Simulation summary

LDA predicts that an atomically thin sheet of HgGeTe$_2$ (+2.4% biaxial strain in its plane) (remark: doubtful) has a CBM depth below vacuum of 5.16 eV.
r2SCAN predicts that an atomically thin sheet of Al$_4$Te$_2$SeS (remark: doubtful) has a CBM depth below vacuum of 3.65 eV.
PBEsol predicts that an atomically thin sheet of InSe (indium(II) selenide) (+1.6% uniaxial strain in its plane, at right angles to a shortest lattice vector) has a CBM depth below vacuum of 4.41 eV.
PBE gives an atomically thin sheet of Ge$_2$BiSb$_3$Te$_8$ (+1.5% biaxial strain in its plane) (remark: doubtful) a CBM depth below vacuum of 4.50 eV.
r2SCAN+D3(BJ) gives an atomically thin sheet of In$_6$Se$_5$S (+1% uniaxial strain along a shortest lattice vector) a CBM depth below vacuum of 4.29 eV.
PBE+rVV10L gives an atomically thin sheet of MoSSe (remark: doubtful) a CBM depth below vacuum of 3.67 eV.
revPBE predicts that a sheet of ZrS2 has a CBM depth below vacuum of 5.17 eV.
PBEsol predicts that an atomically thin sheet of BiSbSe$_2$Te has a CBM depth below vacuum of 4.76 eV.